First-principles data

r2SCAN with HSE06 band edges gives N_O in anatase titanium dioxide [I41/amd, #141] (remark: further charges may be stable) an emission FWHM at 300 K for electron capture in charge state 0 of 0.67 eV.
DFT-HSE06 gives Sc_i in yttrium scandate [Ibca, #73] an emission FWHM at 300 K for hole capture in charge state +2 of 0.60 eV.
r2SCAN with HSE06 band edges gives N_O in Ge2ON2 [Cmc21, #36] an emission FWHM at 300 K for electron capture in charge state 0 of 0.64 eV.
r2SCAN+rVV10 with HSE06 band edges gives v_Ba in barium magnesium phosphide (BaMg2P2) [P-3m1, #164] an emission FWHM at 300 K for electron capture in charge state -1 of 0.34 eV.
DD-RSH-CAM predicts that v_Te in 2H-molybdenum ditelluride [P63/mmc, #194] has an emission FWHM at 300 K for electron capture in charge state 0 of 0.20 eV.
r2SCAN with HSE06 band edges gives H_i in indium tungsten oxide (In6WO12) [R-3, #148] (remark: further charges may be stable) an emission FWHM at 300 K for hole capture in charge state 0 of 0.65 eV.
r2SCAN with HSE06 band edges predicts that Tm_Mg in magnesite (magnesium carbonate) [R-3c, #167] has an emission FWHM at 300 K for hole capture in charge state 0 of 1.18 eV.
r2SCAN with HSE06 band edges gives As_Zr in zirconia [Pca21, #29] an emission FWHM at 300 K for hole capture in charge state 0 of 0.77 eV.
r2SCAN with HSE06 band edges predicts that N_O in strontium metaborate [Pbcn, #60] (8d site (0.21, 0.35, 0.15)) has an emission FWHM at 300 K for electron capture in charge state 0 of 0.94 eV.
r2SCAN with HSE06 band edges gives K_Ba in barium zirconium borate [R-3, #148] (remark: further charges may be stable) an emission FWHM at 300 K for electron capture in charge state 0 of 0.80 eV.
r2SCAN+rVV10 with HSE06 band edges predicts that a substitutional Eu impurity at the Sb site in InSbS3 [Pnma] has an emission FWHM at 300 K for electron capture in charge state 0 of 0.24 eV.
r2SCAN with HSE06 band edges predicts that P vacancy in luzonite-type InGa3P4 [P-43m] has an emission FWHM at 300 K for electron capture in charge state +1 of 0.36 eV.
r2SCAN with HSE06 band edges gives P_B in wurtzite boron phosphide an emission FWHM at 300 K for electron capture in charge state +2 of 0.24 eV.
r2SCAN with HSE06 band edges predicts that Mg on Sb's site in wurtzite-derived Mg2SbN3 [Cmc21] (remark: further charges may be stable) has an emission FWHM at 300 K for hole capture in charge state 0 of 0.60 eV.
r2SCAN with HSE06 band edges gives P_O in o-hafnium oxide [Pca21, #29] (4a (0.13, 0.43, 0.36)) (remark: further charges may be stable) an emission FWHM at 300 K for hole capture in charge state -1 of 0.60 eV.
r2SCAN+rVV10 with HSE06 band edges predicts that Se_i in erbium magnesium selenide (Er2MgSe4) [Fd-3m, #227] has an emission FWHM at 300 K for electron capture in charge state +1 of 0.34 eV.
r2SCAN with HSE06 band edges predicts that Ni_i in alpha-alumina has an emission FWHM at 300 K for hole capture in charge state +1 of 0.86 eV.
r2SCAN with HSE06 band edges predicts that Cl_O in Na2Sb4O7 [C2/c, #15] (8f (0.21, 0.32, 0.04)) (remark: further charges may be stable) has an emission FWHM at 300 K for hole capture in charge state -1 of 0.56 eV.
r2SCAN+rVV10 with HSE06 band edges predicts that v_Se in W3Te2Se4 [P-6m2, #187] (Wyckoff position 2g (0, 0, 0.25)) (remark: further charges may be stable) has an emission FWHM at 300 K for hole capture in charge state -1 of 0.18 eV.
r2SCAN with HSE06 band edges gives Ba_i in barium titanate [C2221, #20] an emission FWHM at 300 K for hole capture in charge state +1 of 0.62 eV.
r2SCAN with HSE06 band edges gives Cl_O in HfGe2O6 [C2/c, #15] (8f (0.13, 0.49, 0.95)) an emission FWHM at 300 K for hole capture in charge state -1 of 0.73 eV.
r2SCAN with HSE06 band edges predicts that v_S in Mg6SeS5 [C2/m, #12] (Wyckoff position 4g (0, 0.33, 0)) (remark: further charges may be stable) has an emission FWHM at 300 K for hole capture in charge state +1 of 0.53 eV.
r2SCAN with HSE06 band edges predicts that F_O in Al4GeO8 [C2/m, #12] (4i Wyckoff site with reduced coordinates (0.17, 0, 0.22)) has an emission FWHM at 300 K for hole capture in charge state -1 of 0.85 eV.
r2SCAN+rVV10 with HSE06 band edges gives Li_i in antifluorite potassium hexachloroplatinate (remark: further charges may be stable) an emission FWHM at 300 K for hole capture in charge state 0 of 0.53 eV.